DFT results

In$_{2}$SeS (No. 156) by rVV10 → computed gap between filled and empty levels 0.041 eV
RbAuI$_{4}$O$_{12}$ (No. 1), neutral Au interstitial, calculated in a cell of 36 atoms by HLE16 → computed gap between filled and empty levels 0.714 eV
In$_{8}$As$_{5}$Sb$_{3}$ (No. 6), Ga replacing In (site 8 of 8), substituted fraction x = 1/16 by HSE06 → computed gap between filled and empty levels 0.000 eV
ScIn$_{2}$AlN$_{4}$ (No. 10), Ge replacing Al, substituted fraction x = 1/4 by PBEsol → computed gap between filled and empty levels 0.000 eV
NiGaAlO$_{4}$ (No. 74), Sn replacing Ga, substituted fraction x = 1/4 by HLE17 (remark: not the ground state) → computed gap between filled and empty levels 0.000 eV
V$_{5}$S$_{8}$ (pentavanadium octasulfide) (No. 12), Re replacing S (site 1 of 3), substituted fraction x = 1/16 by r2SCAN (remark: doubtful) → computed gap between filled and empty levels 0.056 eV
Sn$_{3}$Ge$_{8}$Si (No. 156) by PBEsol → computed gap between filled and empty levels 0.000 eV
PdCuGaO$_{4}$ (No. 74), neutral Cu antisite on the Pd site, calculated in a cell of 28 atoms by r2SCAN → computed gap between filled and empty levels 0.000 eV
cubic pyrochlore calcium pyroniobate, Fe replacing Nb, substituted fraction x = 1/8 by HSE06 → computed gap between filled and empty levels 0.649 eV, net spin moment of the cell 3 μB, largest spin moment on one atom 2.759 μB
Sc$_{6}$GaN$_{7}$ (No. 139), C replacing N (site 1 of 4), 7.14% C-doped by HSE06 (remark: doubtful: the cell isn't fully relaxed) → computed gap between filled and empty levels 0.000 eV
Cd3Hg2Te5 (Cm), P substituting for Te (site 2 of 5), 1 in 15 by BEEF-vdW → computed gap between filled and empty levels 0.000 eV
inverse perovskite Ca$_{3}$SnO, C replacing O, substituted fraction x = 1/8 by SCAN (remark: doubtful: the moment doesn't fit the electron count, so bands are partly filled on this k-mesh) → computed gap between filled and empty levels 0.000 eV